Computed values

C4H10I3NOPb (P212121); r2SCAN+rVV10; elastic constant (C11): 27.2 GPa; elastic constant (C12): 6.2 GPa; elastic constant (C13): 10.0 GPa; elastic constant (C22): 25.6 GPa; elastic constant (C23): 6.6 GPa; elastic constant (C33): 16.7 GPa
Al8Y3Ca (R3m); r²SCAN; elastic constant (C11): 157 GPa; elastic constant (C12): 38.7 GPa; elastic constant (C13): 40.6 GPa; elastic constant (C33): 155 GPa; elastic constant (C44): 63.6 GPa; elastic constant (C14): 6.1 GPa
GaIn2Ag3Se6 (C2); r2SCAN+rVV10; elastic constant (C46): 0.2 GPa
CdYb2Ge2 (P4/mbm); r²SCAN; elastic constant (C11): 94.3 GPa; elastic constant (C12): 44.5 GPa; elastic constant (C13): 47.0 GPa; elastic constant (C33): 95.0 GPa; elastic constant (C44): 57.2 GPa; elastic constant (C66): 50.1 GPa